Calculated properties

Crystal	Symmetry	Case	Theory	Result
Ga$_{2}$SeTe$_{2}$	Imm2, #44	+0.75% [100] uniaxial strain	HSE06	distance from tellurium to the furthest atom in its first coordination sphere 2.675 Å; ⟨ε$_{⊥}$⟩ -0.145 %
Ag5Te2Se	C2/c	+1.2% biaxial strain in the (001) plane	r²SCAN	distance from tellurium to the furthest atom in its first coordination sphere 3.036 Å; out-of-plane strain ε$_{⊥}$ for the (001) orientation -0.769 %